First-principles data

r2SCAN+D4 gives MgZnGa2Al2O8 (space group Imm2) a median energy of the optical transitions of 12.05 eV.
vdW-DF2 predicts that Cu3 La3 Sb4 (space group I4̄3d) has a median energy of the optical transitions of 1.938 eV.
DFT-PBEsol gives chalcopyrite CdGeP2 (space group I-42d) (+2.4% biaxial strain in the (110) plane) a median energy of the optical transitions of 3.280 eV, an energy relative to the unstrained cell of 10.92 meV/atom and a mean in-plane stress, positive in tension of 3.290 GPa.
DFT-r2SCAN predicts that La2MoO6 (space group I-42m) (at 3 GPa) has a median energy of the optical transitions of 8.313 eV.
r2SCAN+D3(BJ) predicts that ZnTe (zinc telluride) (space group P4₂/mnm) (under +4.5% shear between [110] and [001]) has a median energy of the optical transitions of 4.788 eV, an energy relative to the unstrained cell of 3.762 meV/atom and a shear stress of 0.891 GPa.
DFT-PBEsol predicts that BaSr3O8 (space group Pmm2) has a median energy of the optical transitions of 9.351 eV.
EV93 predicts that wadsleyite (magnesium orthosilicate) (at 20 gigapascals) has a median energy of the optical transitions of 13.95 eV.
DFT-PBEsol gives scheelite-type LuVO4 (space group I41/a) (+3% uniaxial strain along [110], other dimensions held) a median energy of the optical transitions of 6.485 eV, an energy relative to the unstrained cell of 7.490 meV/atom and a uniaxial stress, positive in tension of 7.341 GPa.
TASK predicts that Cs1 N2 Sb1 (space group Fd3̄m) has a median energy of the optical transitions of 7.795 eV.
HSE06+BSE gives BeNa2GeS4 (space group I-4) a median energy of the optical transitions of 6.483 eV.
DFT-r2SCAN gives GeZrO3 (space group P4mm) a median energy of the optical transitions of 6.706 eV.
LAK predicts that Br5 Cl1 Rb2 Zr1 (space group I4mm) has a median energy of the optical transitions of 8.246 eV.